DFT results

r2SCAN gives oxygen vacancy with 2 incorporated hydrogen atoms near the interface of amorphous HfO2 on amorphous Al2O3 (0.1 Å from interface 1 on the amorphous Al2O3 side) (remark: one site in one model; a lower structure may be missing; the passivant doesn't stay bonded at the defect; binding against interstitial H probably comes from the glass's unlike sites, not an attraction; includes a wider rearrangement of the stack; not checked against measurements) an Eb (positive = bound) vs. 2 isolated interstitial H atoms 4.6 Å into a-Al2O3, EF at midgap of a-HfO2 of 0.51 eV.